Q: What does hybrid DFT (HSE06) give for the F_O–P_Si complex in α-quartz SiO2 (global-minimum configuration found for each charge state) (remark: not checked against measurements)?
A: The lowest principal value of the elastic dipole (positive if it expands the crystal) (charge 0) is -1.2 eV, the middle principal value of the elastic dipole (positive if it expands the crystal) (charge 0) is 2.0 eV and the highest principal value of the elastic dipole (positive if it expands the crystal) (charge 0) is 9.1 eV.

Q: What does DFT (r2SCAN) give for Tc on In's site in bixbyite In2O3 (Ia-3) (in its lowest form at each charge) (remark: the supercell may bias an open shell's anisotropy; not checked against measurements)?
A: The lowest principal value of the elastic dipole (positive if it expands the crystal) (charge +3, Fermi level at the valence band top) is 0.3 eV, the middle principal value of the elastic dipole (positive if it expands the crystal) (charge +3, Fermi level at the valence band top) is 1.2 eV and the highest principal value of the elastic dipole (positive if it expands the crystal) (charge +3, Fermi level at the valence band top) is 2.7 eV.

Task: estimate the DFT (r2SCAN) result for a Na_C center in cubic C (Fd-3m) (global-minimum configuration found for each charge state) (remark: the spin is unsure).
Answer: lowest principal value of the elastic dipole (positive if it expands the crystal) (charge -1, Fermi level at the valence band top) 27.9 eV, middle principal value of the elastic dipole (positive if it expands the crystal) (charge -1, Fermi level at the valence band top) 31.2 eV and highest principal value of the elastic dipole (positive if it expands the crystal) (charge -1, Fermi level at the valence band top) 31.8 eV

Task: estimate the DD-r2SCAN result for a Mn_Al center in wurtzite AlN (P6_3mc) (global-minimum configuration found for each charge state) (remark: not checked against measurements).
Answer: lowest principal value of the elastic dipole (positive if it expands the crystal) (charge -1, Fermi level at the valence band top) 2.7 eV, middle principal value of the elastic dipole (positive if it expands the crystal) (charge -1, Fermi level at the valence band top) 12.7 eV and highest principal value of the elastic dipole (positive if it expands the crystal) (charge -1, Fermi level at the valence band top) 12.7 eV